Calculated properties

| Compound | Space group | Case | Theory | Remark | Result |
|---|---|---|---|---|---|
| the gas-phase dissociation InH(NH2)2⁺ → In(NH2)2 + H⁺ | - | - | ωB97M-V//ωB97X-D3(BJ) | not checked against measurements | dissociation energy at 0 K 8.10 eV |
| the gas-phase oxidative addition Ir(acac)(CO)2 + CH4 → IrH(acac)(CH3)(CO)2 | - | acac: acetylacetonate | ωB97M-V//ωB97X-D3(BJ) | this method missed its lab check on transition metals' reaction enthalpies; a species has a lower, rearranged form | enthalpy of reaction at 298 K 50.3 kJ/mol; Gibbs free energy of reaction at 100 °C and 1 bar 98.2 kJ/mol; Gibbs free energy of reaction at 200 °C and 1 bar 111.5 kJ/mol; Gibbs free energy of reaction at 300 °C and 1 bar 124.7 kJ/mol; Gibbs free energy of reaction at 400 °C and 1 bar 137.7 kJ/mol |
| free-standing Hf0.5Zr0.5O2 slab (parent phase: tetragonal P42/nmc, orientation: (001), cation layers: 8) | - | indexed on a 3.6 × 3.6 × 5.2 Å cell, Hf and Zr in alternate planes, in-plane lattice relaxed, with areas as cut, bare | r²SCAN+rVV10 | not checked against measurements; the film left that phase as it relaxed, and what it became depends on the search | mean bond distance from surface O to its 2 nearest-neighbor cations 1.98 Å; average Bader charge on surface O atoms bonded to 2 cations -1.24 e; mean bond distance from surface O to its 4 nearest-neighbor cations 2.22 Å; average Bader charge on surface O atoms bonded to 4 cations -1.36 e |
| InGaZnO4 in a low-density amorphous state at 5.53 g/cm³ | - | O atom (bonded to 1 Ga and 2 Zn; 2.67 Å from the defect) at an O vacancy holding one H (charge -1; as H on metal; the missing O was bonded to 2 In and 1 Zn; nearest metals Zn at 1.7 Å, In at 1.7 Å, In at 2.3 Å, Zn at 3.2 Å and In at 3.3 Å) | LAK on r²SCAN geometries | such values missed their lab check; a learned potential made the glass; metals trap two of the electrons, and in HSE06 such forms are almost never as stable as charge +1 | ¹⁷O NMR quadrupolar coupling parameter C_Q 4.77 MHz |
| Si40C44H60 model of a-SiC:H at 42 at% H | - | reaction Si-H + NH3 → Si-NH2 + H2 of one molecule with one Si-H bond, attack at Si bearing 2 H and 2 C, leaving H attached to 1 Si, one 1.49 Å bond chosen as representative | r²SCAN on r²SCAN+rVV10 geometries | not checked against measurements; the glass is a bond-switching model | insertion energy of the intact molecule from the gas phase to a site beside the bond in the empty glass 0.18 eV |
| Y interstitial in a-Si3N4 | - | charge +2 e, most stable site in each amorphous cell, cell-averaged | DFT (r2SCAN) | a learned potential made the glass; the guest binds to a flaw of the glass in some cells; charge or spin leaves the guest in some cells; an electronic state is unsure | electrons lost by Y according to Bader charge analysis 2.02 e; total spin moment M_tot 1 μ_B |
| Cu2Mo3Se4 | No. 2 | crystal structure from r²SCAN, cell edges a, b, c in order of increasing length | PBEsol + Boltzmann transport with a constant relaxation time | the same calculation in r2SCAN missed its lab check on Hall coefficients for a constant mean free path; the mean Hall coefficient's sign depends on the scattering that is assumed; so anisotropic that a polycrystal's value can lie far from the mean | ordinary Hall effect (OHE) coefficient averaged over orientations at 295 K (weak field, negative for electrons) -10.5 ×10⁻¹⁰ m³/C |
| polar orthorhombic (Pca21) HfO2 with Sr on 3.12% of the cation sites and compensating vacancies on 1.56% of the O sites | - | stress-free, one quasi-random Hf31SrO63 cell, uniform polarization reversal with the polar and spacer layers swapping roles | DFT (PBEsol) | not checked against measurements | relative energy of the reversed state (initial state = 0, dopants not redistributed) 20.7 meV per formula unit; spontaneous polarization P_s (half the switched charge along c) 49.7 μC/cm² |
| the gas-phase dissociation CoH2F → CoHF + H | - | - | r²SCAN-D4//ωB97X-D3(BJ) | not checked against measurements; a ground state's spin is unsure; a species has a lower, rearranged form | bond dissociation energy at 0 K 1.10 eV |
| reaction in water in which HF, acting with acetic acid, cleaves the Si–Ge bond of a Si(GeH3)(OH)2-GeH3 cluster used to model SiGe | - | extra explicit H2O: 3, etchant: 1 mol/L, preassociated, mechanism: associative | ωB97M-V/SMD//B3LYP-D4 | this method missed its lab check | Gibbs free energy of the product complex relative to the separated reactants at 25 °C -97.7 kJ/mol |
| dimerized Ge(100)-(2×1) slab with one Ge–OH and one Ge–H bond per dimer (all Ge–OH on the same side of the row) | - | band of the symmetric Mo-O stretch of O bonded to Mo (one mode per cell) at the reacting site after the step O-H* + MoO2Cl2 → O-MoO2Cl* + HCl, computational cell 1.3 nm² in area | DFT (PBEsol) | not checked against measurements; the product may have lower forms; rough, from few k-points | total in-plane IR intensity per cell (both components added) 280 km/mol |
| gas-phase ion-pair formation e⁻ + MgCl(NHMe) → MgCl⁻ + NHMe⁺ (rearranged) + e⁻ | - | - | r²SCAN-D4//ωB97X-D3(BJ) | not checked against measurements | thermochemical threshold E_th(0 K) 7.65 eV |
| zincblende indium(III) phosphide | - | interstitial magnesium, charge state +2 | DFT (r2SCAN) | - | diagonal element of the isotropic on-site force-constant matrix of Mg 6.3 eV/Å² |
| GeCl4 adsorbed on bare TiN(100) | - | coverage 0.86 per nm², intact | vdW-DF2 | the same calculation in r2SCAN+rVV10 missed its lab check; partly dissociated, with a bond stretched by over 18% | ΔE_ads (negative means binding) -4.65 eV |
| gaseous ZrF(NMe2)2 | - | name: bis(dimethylamido)fluorozirconium | ωB97M-V//ωB97X-D3(BJ) | - | contribution of zirconium 4d atomic orbitals to the molecular orbital holding the excess electron in the relaxed anion 50 %; contribution of zirconium 5s atomic orbitals to the molecular orbital holding the excess electron in the relaxed anion 41 %; weight of the relaxed anion's excess-electron orbital outside the span of the occupied free-atom shells 6 %; RMS radius of the excess-electron orbital in the relaxed anion 2.5 Å |
| Si(001)-(2×1) with all other surface sites capped by H | - | reaction AsH3(g) → AsH2* + H* (dissociative adsorption; AsH2 goes to the Si atom and H to the Ge atom) at the two atoms of one dimer (bare Si and bare Ge), slab model with a 2.36 nm² lateral cell | HSE06-D3(BJ)//r²SCAN+rVV10 | r2SCAN+rVV10 missed its lab check on barriers | E_a (relative to the adsorbed state) 0.64 eV; relative energy of the transition state (zero = separated reactants) -0.43 eV; reverse activation barrier E_a(rev) 1.93 eV |
| 3C-silicon carbide | - | vacancy–vacancy defect pair (V_C–V_C), lowest-energy structure taken separately for each charge | hybrid DFT (HSE06) | not checked against measurements | relaxation volume ΔV_rel of the 0 charge state -2.5 Å3; min. slope of formation energy vs. (001) biaxial tensile strain across orientational variants of the defect, charge 0 -26 meV/%; upper bound over defect orientations of the formation energy change per unit tensile biaxial strain in the (001) plane, defect charge 0 85 meV/%; strain derivative of the defect formation energy for uniaxial stress along [110] (tensile strain positive), charge state 0, minimum over defect orientations -86 meV/%; strain derivative of the defect formation energy for uniaxial stress along [110] (tensile strain positive), charge state 0, maximum over defect orientations 176 meV/% |
| H elimination from adsorbed cyclo[C(CHCH)CHCHCHCH] to adsorbed cyclo[C(CHC)CHCHCHCH] plus adsorbed H on the Al-terminated RuAl(100) surface | - | - | harmonic transition-state theory on rev-vdW-DF2 | this method missed its lab check on barriers | log₁₀ of the forward rate constant k_f (s⁻¹) at 200 °C 3.5; log₁₀ of the forward rate constant k_f (s⁻¹) at 300 °C 5.1; log₁₀ of the forward rate constant k_f (s⁻¹) at 400 °C 6.3; log10 of the reverse rate constant in s⁻¹ at 300 °C, per site at unit coverages 10.9 |
| adlayer of N(CH3)2 on the Si-terminated (110) surface of Mo5Si3 | - | slab area 1.01 × 10⁻¹⁴ cm² per cell | r²SCAN+rVV10//rev-vdW-DF2 | not checked against measurements; the surface itself rearranges; a forced packing, past saturation | mean energy of formation per adspecies at a surface density of 8.0 nm⁻², relative to CH4(g), NH3(g) and H2(g) 3.15 eV |
| a Si vacancy near the interface of SiO2 on Si(110) | - | 2.9 Å into the Si from interface 1, at a site bonded to 4 Si | hybrid DFT (HSE06) | one site in one model; one charge is only metastable; a nearby site is lower; a lower state of another sort isn't counted; this method missed its lab check | energy level above the valence band of silicon for a vertical change of charge state from +1 to 0 0.12 eV; E(q = 0, geometry of q = +1) − E(q = 0, relaxed geometry) 0.16 eV; configuration-coordinate difference ΔQ between the +1 and 0 charge states 3.1 amu^½ Å |
| surface reaction SiF2N(CH3)2* → SiFN(CH3)2* + F* on the Si-terminated IrSi(011) surface (axes b < a < c) | - | - | r²SCAN+rVV10//rev-vdW-DF2 | the same calculation in rev-vdW-DF2 missed its lab check | E_TS − E_IS, with the adsorbed reactant as initial state 0.71 eV |
| OH-terminated amorphous TiO2 (4.1 OH nm⁻²) | - | dichlorobis(cyclopentadienyl)hafnium adsorbed, 1.46 nm² of surface per supercell | ωB97M-V//r²SCAN+rVV10 | not checked against measurements; one patch of a glass that a learned potential made | adsorption energy of the intact molecule, negative when bound -1.52 eV |
| Mo(110), with half a layer of O in threefold hollows (2×1) | - | Si atom (bonded to 3 H, and to 2 Mo of the surface) of intact adsorbed Si2H6, coverage 0.89 per nm² | r²SCAN on r²SCAN+rVV10 geometries | partly dissociated, with a bond stretched by over 18% | ground-state Bader charge of Si 1.60 e; q_Bader(Si) with the core hole (hole charge included) 0.70 e; core-hole-induced increase in the adsorbate's Bader electron count (overestimates CT) 0.94 |
| epsilon-nickel nitride | - | r2SCAN-relaxed structure | LAK + Boltzmann transport with a constant mean free path | the same calculation in r2SCAN missed its lab check; so anisotropic that a polycrystal's value can lie far from the mean | effective carrier density derived from the magnitude of the averaged Hall coefficient at 295 K 1.71 ×10²² cm⁻³; Hall mobility at 295 K divided by the mean free path in nm 2.47 cm² V⁻¹ s⁻¹ |